Calculated properties

[DFT (r2SCAN)] ScBaO6I [P312] (remark: doubtful): directional harmonic mean hole mass ⟨1/m_h*⟩⁻¹ = 1.669 m₀
[PET-OMat-S (machine-learned potential)] CuAg3Co3Rh [P-4m2] (remark: without LO-TO splitting): highest Γ-point phonon frequency = 229 cm^-1
[rVV10] CClN [P4/nmm]: lowest ω_opt(Γ) (< 0 if imaginary) = 76.32 cm^-1
[PBEsol+D3] LaFCl2 [R3m], +0.5% uniaxial strain along [1-100] (remark: doubtful: it relaxed to a cell whose proportions differ from the given one's by over 8%): directional harmonic mean hole mass ⟨1/m_h*⟩⁻¹ = 0.926 m₀, strain-induced change in total energy = 0.168 meV atom⁻¹, tension-positive uniaxial stress = 0.405 GPa
[DFT-LDA] PdAg2O2 [Immm], +2% biaxial strain in the (010) plane (remark: without LO-TO splitting): highest Γ-point phonon frequency = 480 cm^-1
[vdW-DF2] Mg2Pt9Ir [P4/mmm] (remark: doubtful): maximum site-projected spin moment = 0.001 μ_B
[DFT (r2SCAN)] Ni6Ti4ScMg [I4/mmm], -2.4% uniaxial strain along [110]: average Poisson strain = 0.882 %
[DFT (r2SCAN)] LaGdO3 [P2/c] (remark: doubtful: it includes the strain energy of another functional's geometry): formation enthalpy = -3.74 eV/atom
[DFT (r2SCAN)] HfCa3Sr3O8 [C2/m], +1% uniaxial strain along [001]: calculated minimum vertical band gap = 4.445 eV
[PBEsol+DMFT] Sn2VTiS8 [P2/m], -1% biaxial strain in the (001) plane: calculated energy gap = 0.00 eV
[hybrid DFT (HSE06)] VTiO4 [Pmmm]: magnetic moment per atom = 0.17 μ_B/atom
[r2SCAN+D3(BJ)-ATM] Zn3Sn2Te2O3 [P1]: effective mass of electrons = 0.36 m₀
[SevenNet-0 (machine-learned potential)] PtLaSbO6 [P-31c]: Hill shear modulus = 41.72 GPa, Young's modulus E in the Hill approximation = 112.3 GPa, highest phonon frequency at q = 0 for the cell used in the calculation = 623.3 cm^-1, energy per atom referenced to the P312 atomic arrangement = -0.615 meV atom⁻¹, Hill-averaged Poisson ratio = 0.346, speed of sound (longitudinal, polycrystalline) = 4.991 km s⁻¹
[DFT (PBEsol)] TaGaO4 [Pnc2]: average volume per atom = 10.7 A^3/atom
[BEEF-vdW] SnHfZrTe6 [P3m1]: compression modulus = 17 GPa
[DFT (PBEsol)] Pt5IrWTa [Amm2]: lowest ω_opt(Γ) (< 0 if imaginary) = 80.86 cm^-1